DFT (PBE) predicts that Hf$_{2}$SiGeO$_{8}$ [P$\bar{1}$, #2] (remark: doubtful: it includes the strain energy of another functional's geometry) has an energy of mixing from Si3GeO8 and Hf3GeO8 in the C2/m structure of 64.31 meV/atom.